First-principles data

HfO2 in Pca21, (100) surface, 7.8 Å film | PBE | ionization potential 7.23 eV
SnSi3 in R3m, (11-20) surface, 12.2 Å film, hydrogen-capped | r2SCAN | conduction band minimum below the vacuum level 3.56 eV
beta-bismuth monoiodide, iodine-site tellurium (site 1 of 2), 25% Te-doped | r²SCAN+D3(BJ) | lattice parameter along the a axis 14.27 angstrom | lattice parameter b 4.346 angstrom | length of lattice vector c 10.43 angstrom | mean distance between the dopant and its 2 nearest neighbours 2.945 angstrom | atomic volume change ΔΩ/Ω0 -4.604 %
As2O3 (diarsenic trioxide) in Fdd2, No. 43, 2D sheet, 3-layer stack | PBE+D3(BJ) | conduction band minimum below the vacuum level 2.40 eV
MoTaSSe3 in P3m1, No. 156, neutral hydrogen in an interstitial position, 24 atoms per supercell, pure elements as reference | SevenNet-l3i5 (machine-learned potential) (remark: doubtful: it includes the strain energy of another functional's geometry) | formation enthalpy 0.15 eV
rutile-type CaBr2 in P42/mnm, (001) surface, 4.4 Å film | MACE-MPA-0 (machine-learned potential) | E_surf 0.19 J m⁻²
Mo3NbS7Se in P3m1, No. 156, sulfur-site antimony (site 6 of 7), substituted fraction x = 1/21 | LDA (remark: doubtful: it includes the strain energy of another functional's geometry) | substitution energy E_sub 2.12 eV
silicon-III, (001) facet, film thickness: 6.7 Å, termination: H | PET-OMat-S (machine-learned potential) | surface energy γ relative to the bulk crystal and gas-phase H2 0.009 J m⁻²
WTiO4 in P-42_1m, No. 113, (100) facet, 9.6 Å thick film | PBEsol | DOS at the Fermi level 0.374 states/eV per atom
Al6RhCo in P-6m2, No. 187, aluminum-site tin (next to 3 Rh), substituted fraction x = 1/24 | PBE | substitution energy E_sub 1.90 eV
Ti2GeSiO8 in C2 | r2SCAN | avg. distance from Ti to its 4 NNs 1.801 angstrom
Al3P2As in Pmn21 | PET-OMAD-S (machine-learned potential) | E_form -0.52 eV/atom